Calculated properties

Crystal & Symmetry & Case & Theory & Remark & Result \\
\hline
anatase TiO$_2$ & I4$_1$/amd & vacancy-assisted diffusion of substitutional sulfur on oxygen sites, path: the lowest for long-range travel, charge +2 & HSE & not checked against measurements & diffusion energy barrier 2.03 eV \\
amorphous In-Ga-Zn oxide (In:Ga:Zn = 1:4:1) & - & Ga atom (bonded to 4 O; 3.65 Å from the defect) at an O vacancy (charge 0; the missing O was bonded to 1 In, 1 Ga and 2 Zn; nearest metals Zn at 1.7 Å, In at 1.7 Å, Zn at 1.8 Å, Ga at 2.4 Å and Ga at 3.6 Å) & r²SCAN & not checked against measurements; a learned potential made the glass; with the core hole its sign may differ & Ga 1s binding energy shift without final-state effects, relative to the Ga average in the defect-free film 0.27 eV; Ga 1s binding energy shift in the initial-state approximation, relative to the same atom without the defect 0.32 eV \\
bare MgO(100) & - & N atom (in a molecule with no bond to the surface; bonded to H and 2 Si) of intact adsorbed SiMe3(NHSiMe3), coverage 0.71 per nm² & PBEsol ΔSCF on r2SCAN+rVV10 geometries & its lab check passed, but had no case like this & binding energy E$_b$ of the nitrogen 1s level with respect to the vacuum level of the surface without adsorbates (calibrated to one measured line) 402.73 eV \\
the second transition state in the aqueous cleavage of the Si-C bond of SiF3-C2H5 (a cluster model of a low-k film, as made or after a plasma) by HF2⁻ & - & 3 further explicit waters, etchant at 1 mol/L, associative path; at this point: Si-F forms and H transfer & B3LYP-D4/C-PCM & - & distance between the central Si and the leaving C 1.888 Å; unsigned wavenumber of the imaginary mode 219 cm^-1; Si-F distance (forming bond) 2.218 Å; attack angle relative to the bond to the leaving group 178 degrees \\
amorphous In-Ga-Zn oxide (In:Ga:Zn = 2:3:1) & - & O atom (bonded to 1 In, 1 Ga and 1 Zn; 3.14 Å from the defect) at an O vacancy with one H 2.6 Å away (charge -1; as H on metal; the missing O was bonded to 3 In; the metals nearest to the vacant site are In at 1.5 Å, In at 2.0 Å, In at 2.3 Å, Ga at 3.1 Å and Zn at 3.2 Å) & r²SCAN & such values missed their lab check; a learned potential made the glass; metals trap two of the electrons, and in HSE06 such forms are almost never as stable as charge +1 & ¹⁷O NMR quadrupolar coupling parameter C_Q 3.28 MHz; quadrupolar asymmetry 0.33 \\
one Ne atom on free-standing monolayer h-BN with a 16-atom hole (four rings, fused as in pyrene) whose 10 rim atoms each carry one H & - & the relaxed defect's two sides differ, and one is called the upper, in its physisorption well on the way in from above & r2SCAN+rVV10 & - & calculated gap between the highest occupied and lowest unoccupied states at Γ for a sheet supercell of 122 atoms 5.06 eV \\
bare α-quartz SiO$_2$(0001), closed by siloxane bridges & - & Cl atom (in Cl3Hf; bonded to Hf; Cl-Hf 2.30 Å; one of 2 alike) of the adsorbed product of the step HfCl4 → HfCl3* + Cl*, surface concentration Γ = 0.70 nm⁻² & r2SCAN ΔSCF on r2SCAN+rVV10 geometries & its lab check passed, but had no case like this; the product may have lower forms & binding energy E$_b$ of the chlorine 2p3/2 level with respect to the vacuum level of the surface without adsorbates (calibrated to one measured line) 204.56 eV \\
bare Al(111) & - & ordered monolayer of the amine C18H39N (R-NH2 → RNH2*, R = octadecyl), 4.84 molecules per nm², 1 per cell & r2SCAN+rVV10 on rev-vdW-DF2 geometries & not checked against measurements & Φ$_{bare}$ 4.21 eV \\
GaAlSb2 & P-4m2 & interstitial Cu, an ordered alloy, with the pure elements as reservoirs & r2SCAN+rVV10 with HSE06 band edges & a lower state may be missing; not checked against measurements & defect formation energy at mid-gap 1.31 eV; lowest-formation-energy charge state at midgap 1 e \\
bilayer of H-WSeTe (Se-W-Te from the bottom) on H-WSeTe (Te-W-Se from the bottom) in AbA BcB stacking & - & stacking notation starts at the bottom, capitals mark anions & DFT-LDA & not checked against measurements & interlayer distance between facing atomic planes 2.984 Å; potential step ΔV (upper minus lower vacuum) -92.2 mV; rigid-layer shear mode frequency 16.4 cm^-1; layer-breathing phonon frequency with the layers treated as rigid 25.9 cm^-1; valence band splitting at the K point (top two bands) 98 meV; electrostatic potential offset Δφ of the upper layer relative to the lower (averaged over atomic positions) -90.3 mV \\
IrSi & Pnma & Br migration by the interstitial mechanism, at rest Br takes a site of Si and pushes that atom out, in the slowest direction, along [001] & r2SCAN+rVV10 + harmonic transition-state theory on rescaled r2SCAN geometries and vibrations & not checked against measurements; the lowest interstitial has a host atom off its site, which may take a high barrier to reach; the small cell strains the interstitial, raising its energy; the small cell strains the saddle, raising its energy; most of the impurity would be trapped at vacancies, so a measured diffusivity would be lower & log10 of the diffusion coefficient in m²/s at 100 °C -29.0; log10 of the diffusion coefficient in m²/s at 400 °C -19.4; log10 of the diffusion coefficient in m²/s at 800 °C -15.0; activation energy for diffusion from the Arrhenius slope at 400 °C 1.59 eV; common logarithm of the diffusion frequency factor D₀ in m²/s at 400 °C -7.5 \\
MoO2(acac)2 adsorbed on Mo(321) precovered with 5.4 CO per nm² & - & 1.67 nm² cell, acac: acetylacetonate & rev-vdW-DF2 & - & net Bader charge of the adsorbate -2.93 e; ΔWF on adsorption -0.78 eV; highest harmonic wavenumber of the adsorbate 3110 cm^-1 \\
Ge(111), with one Br on each top Ge atom & - & etch step (*Ge)2GeBr2 + Cl(g) → (*Ge)GeBr2Cl + *Ge• (Cl• breaking the Ge-Ge back bond; once the site has reacted with 1 Br2), 1.25 nm² cell & r2SCAN+rVV10 & not checked against measurements; an adsorbed atom starts beneath the surface; includes the strain of a crowded layer; its electronic state is in doubt; other bonds change too; without the halogen atom's spin-orbit coupling & ΔE$_{rxn}$ (separated reactants → product) -4.76 eV \\
GaN & - & indium dopant on a gallium site paired with a gallium vacancy, M$_{tot}$ = 2 μ_B at q = +1, M$_{tot}$ = 3 μ_B at q = 0 & HISS & the same atoms are lower as another defect; may be a broken-symmetry spin state; the spin is unsure; such values missed their lab check & E(q = +1, R$_{eq}$ of q = 0) − E(q = +1, R$_{eq}$ of q = +1) 0.68 eV; Huang-Rhys parameter for charge state +1, from the relaxed geometry of charge state 0 19; 1D effective phonon energy ħΩ, charge +1, +1/0 CCD 31 meV; E(q = 0, R$_{eq}$ of q = +1) − E(q = 0, R$_{eq}$ of q = 0) 0.58 eV; Huang-Rhys parameter for charge state 0, from the relaxed geometry of charge state +1 16; 1D effective phonon energy ħΩ, charge 0, +1/0 CCD 30 meV \\
rhodium interstitial in amorphous La$_2$Si$_2$O$_7$ & - & net charge +1, mean of per-cell minimum-energy sites & r²SCAN & this method missed its lab check; a learned potential made the glass & distance between Rh and the closest atom 2.05 Å \\
TS of the silylation MoBr$_4$(g) + SiH$_2$Cl$_2$(g) → Mo(SiHCl$_2$)Br$_3$(g) + HBr(g) & - & triplet channel & ωB97X-V & - & breaking Mo–Br bond length 2.68 Å; Mayer bond order of the breaking Mo–Br bond 0.70; breaking H–Si bond length 1.92 Å; Mayer bond order of the breaking H–Si bond 0.20; Mo-Si distance (forming bond) 2.67 Å; forming-bond Mo-Si Mayer BO 0.71 \\